Simulation summary

2-atom titanium cluster on the bare (0001) face of β-Si₃N₄, lowest form found, including any reaction with the surface by PBEsol (remark: the same calculation in r2SCAN+rVV10 missed its lab check; it reacts with the surface, and a lower structure may well be missing; the surface is metastable, as it has a lower form) → Eb/n relative to isolated adatoms (positive = attractive) -0.47 eV, E/atom above the bulk metal -1.74 eV, cluster binding energy per atom with respect to atoms in vacuum (> 0 if bound) 7.56 eV
monolayer MoS₂ with an adsorbed Zn_5 cluster, lowest form found, unreacted with the surface by r2SCAN+rVV10 (remark: this method missed its lab check; a larger cell may hold a lower, longer shape) → Eb/n relative to isolated adatoms (positive = attractive) 0.37 eV, detachment energy of one atom to an isolated adatom 0.56 eV, E/atom above the bulk metal 1.13 eV, cluster binding energy per atom with respect to atoms in vacuum (> 0 if bound) 0.56 eV, reaction energy for dissociation into adsorbed fragments of 3 and 2 atoms 0.74 eV
Fe cluster (n = 5) deposited on α-cristobalite SiO₂(101) with 4.9 Q³ (single) silanols per nm², lowest form found, unreacted with the surface by PBEsol (remark: the same calculation in r2SCAN+rVV10 missed its lab check; rests on an intact structure that is metastable against reacting with the surface) → Eb/n relative to isolated adatoms (positive = attractive) 2.31 eV, E/atom above the bulk metal 2.58 eV, cluster binding energy per atom with respect to atoms in vacuum (> 0 if bound) 3.08 eV, reaction energy for dissociation into adsorbed fragments of 3 and 2 atoms 3.98 eV
2-atom Ru cluster on the clean buckled-dimer Si(100)-p(2×2) surface, lowest form found, including any reaction with the surface by PBEsol (remark: the same calculation in r2SCAN+rVV10 missed its lab check; an atom lies within the surface; the lowest form lies wholly beneath the top layer; it reacts with the surface, and a lower structure may well be missing) → Eb/n relative to isolated adatoms (positive = attractive) -0.80 eV, E/atom above the bulk metal -0.25 eV, cluster binding energy per atom with respect to atoms in vacuum (> 0 if bound) 8.02 eV